DFT results

Calculations on the band of the O-H stretch of OH bonded to Si (the higher in wavenumber of 2 such; one mode per cell) at the reacting site after the step Zn-O-H* + HfCl4 → Zn-O-HfCl3* + HCl (earlier: ZnMe2 binds at O-H and loses Me as CH4, then H2O replaces the grafted group's Me with OH, releasing CH4) on Q³ α-cristobalite SiO2(101) surface (4.9 SiOH nm⁻²) (in-plane cell area of 1.6 nm²) with r²SCAN+rVV10 (remark: the product may have lower forms) yield an average interatomic distance in the bonds that stretch of 0.961 angstrom and a Cartesian IFC between the bonded atoms in the bond direction of 50.1 eV/Å².